* m-HfO₂, Lu_Hf–La_Hf pair, charge -1, spin 1/2, about C1 symmetry: PBEsol on HSE06 geometries (remark: this charge is never the stable one) net spin on all the Hf atoms -0.01 electrons, net spin on all the La atoms 0.04 electrons, net spin on all the Lu atoms 0.01 electrons, net spin on all the O atoms 0.96 electrons